DFT results

compound & space group & method & net spin moment [μB per atom] \\
\hline
Pd3S & Cmcm & r2SCAN-L & 0.0 \\